DFT results

- cubic praseodymium aluminate: hybrid DFT (HSE06) (remark: 4f levels left out) calculated bandgap energy 4.34 eV
- orthorhombic zinc germanium phosphide (space group Pmc2$_{1}$, no. 26): DFT (r2SCAN) calculated bandgap energy 0.58 eV [lab value: ZnGeP2 (I-42d): band gap = 2.2 eV]